First-principles data

RPBE-D3//r²SCAN+rVV10 predicts that MeNHNH2 adsorbed on hydroxylated α-Al2O3(0001), with 15.3 bridging OH per nm² (molecular adsorption, coverage 0.73 nm⁻²) (remark: not checked against measurements) has an adsorption energy (negative if bound) of -0.72 eV.
HSE06-D3//r²SCAN+rVV10 gives N<sub>2</sub>O on free-standing single-layer h-BN (molecular adsorption, coverage 0.74 nm⁻²) (remark: not checked against measurements) an adsorption energy (negative if bound) of -0.16 eV.
rev-vdW-DF2//r²SCAN+rVV10 predicts that SiH2(NHtBu)2 adsorbed on α-cristobalite SiO2(101) with 4.9 single silanols per nm² (molecular adsorption, coverage 0.61 nm⁻²) (remark: the same calculation in r2SCAN+rVV10 missed its lab check) has an adsorption energy (negative if bound) of -1.06 eV.
RPA+rSE@PBEsol//r²SCAN+rVV10 gives HNMe2 adsorbed on Si(100)-(2×1), with one Cl on each dimer atom (molecular adsorption, coverage 0.85 nm⁻²) (remark: not checked against measurements) an adsorption energy (negative if bound) of -0.29 eV.